Compound & Space group & System & Method & Result \\
\hline
LaPt2Si & R-3m & - & PW91 & density of states within about 0.2 eV of the Fermi energy 0.446 states/eV per atom; mean Fermi speed 6.192 10⁵ m/s \\
hexagonal Mn$_{3}$Fe$_{3}$GaBi & P$\bar{6}$m2, #187 & - & SCAN & density of states within about 0.2 eV of the Fermi energy 0.673 states/eV per atom; electron spin polarization in an energy window around E$_{F}$ -29.65 %; largest local spin magnetic moment μ$_{spin}$ 2.527 Bohr magnetons \\
tetragonal divanadium nitride & P4$_{2}$/mnm, #136 & - & SCAN & density of states within about 0.2 eV of the Fermi energy 0.846 states/eV per atom \\
tetragonal Cu$_{4}$VO$_{4}$ & I$\bar{4}$, #82 & - & GGA-PBE & density of states within about 0.2 eV of the Fermi energy 0.527 states/eV per atom \\
Ti2NbVSi4 & Pmmm & +3% biaxial strain in the (001) plane & r²SCAN & density of states within about 0.2 eV of the Fermi energy 0.540 states/eV per atom \\
orthorhombic CuSn$_{3}$O$_{4}$ & Pmm2, #25 & - & GGA-PBEsol & density of states within about 0.2 eV of the Fermi energy 0.236 states/eV per atom \\
fcc copper & - & - & r²SCAN & density of states within about 0.2 eV of the Fermi energy 0.285 states/eV per atom; mean Fermi speed 11.64 10⁵ m/s \\
orthorhombic V$_{2}$GeO & Cmmm, #65 & - & DFT-LDA & density of states within about 0.2 eV of the Fermi energy 0.734 states/eV per atom \\
hexagonal InGaN$_{2}$ & P$\bar{6}$m2, #187 & - & WC & density of states within about 0.2 eV of the Fermi energy 0.040 states/eV per atom \\
rhombohedral CoNiSi$_{4}$ & R$\bar{3}$m, #166 & -0.75% axial strain in the [0001] direction & DFT-LDA & density of states within about 0.2 eV of the Fermi energy 0.174 states/eV per atom; E$_{strain}$ 0.739 meV atom⁻¹; uniaxial stress (+ tensile, − compressive) -2.332 GPa \\
LaZn & Pm-3m & - & GGA-PBEsol & density of states within about 0.2 eV of the Fermi energy 0.998 states/eV per atom; mean Fermi speed 4.422 10⁵ m/s \\
trigonal Cu$_{2}$AsCl & P3m1, #156 & - & GGA-PBEsol & density of states within about 0.2 eV of the Fermi energy 0.258 states/eV per atom; mean Fermi speed 6.263 10⁵ m/s \\
ZrPtSe2Te2 & P2/m & - & r2SCAN+rVV10 & density of states within about 0.2 eV of the Fermi energy 0.266 states/eV per atom \\
tetragonal AgAs$_{2}$ & I4/mcm, #140 & - & DFT-LDA & density of states within about 0.2 eV of the Fermi energy 0.382 states/eV per atom \\
orthorhombic SnGe$_{9}$ & Imm2, #44 & +0.75% axial strain in the [100] direction & GGA-PBEsol & density of states within about 0.2 eV of the Fermi energy 0.030 states/eV per atom; E$_{strain}$ 0.402 meV atom⁻¹; uniaxial stress (+ tensile, − compressive) 0.761 GPa \\
orthorhombic WTi$_{3}$Si$_{4}$ & Pmm2, #25 & -3% axial strain in the [001] direction & GGA-PBE & density of states within about 0.2 eV of the Fermi energy 0.503 states/eV per atom; E$_{strain}$ 5.180 meV atom⁻¹; uniaxial stress (+ tensile, − compressive) -3.549 GPa \\